1. amorphous Ga-Zn oxide (Ga:Zn = 1:1), O atom (bonded to 1 Ga and 3 Zn at 1.90 to 2.22 Å), defect-free, quenched sample 1: LAK on r2SCAN geometries (remark: such values missed their lab check; a learned potential made the glass) quadrupole coupling C_Q of ¹⁷O -3.29 MHz
2. amorphous Ga₂O₃, O atom (bonded to 3 Ga; 2.71 Å from the defect) at an O vacancy holding two H (charge 0; as two H on metals; the missing O was bonded to 3 Ga; nearest metals Ga at 1.6 Å, Ga at 1.8 Å, Ga at 2.7 Å, Ga at 2.8 Å and Ga at 3.4 Å): LAK on r2SCAN geometries (remark: such values missed their lab check; a learned potential made the glass) quadrupole coupling C_Q of ¹⁷O 4.76 MHz
3. amorphous In-Ga oxide (In:Ga = 1:1), O atom (bonded to 1 In and 2 Ga at 1.88 to 2.17 Å), defect-free, quenched sample 1: r2SCAN with semicore states (remark: such values missed their lab check; a learned potential made the glass) quadrupole coupling C_Q of ¹⁷O 4.40 MHz
4. amorphous mixed oxide of indium, gallium and zinc in the atomic proportions 4:1:1, O atom (bonded to 1 In and 2 Ga; to 2 In and 2 Ga without the defect; 3.56 Å from the defect) at an O vacancy holding two H (charge 0; as two H on metals; the missing O was bonded to 3 In and 1 Ga; nearest metals In at 2.2 Å, In at 2.2 Å, In at 2.2 Å, Ga at 2.3 Å and In at 3.1 Å): r²SCAN (remark: such values missed their lab check; a learned potential made the glass) quadrupole coupling C_Q of ¹⁷O 4.45 MHz, field-gradient asymmetry η 0.55